orthorhombic SnSe (Pnma) by r2SCAN, averaged at 300 K → ⟨mh*⟩ 0.46 m0 [measured: hole mass 0.15 m_e (orthorhombic, distorted NaCl)]
Mo2Ru5BeB2 (P4/mbm) by r2SCAN → atomic volume 11.8 Å3/atom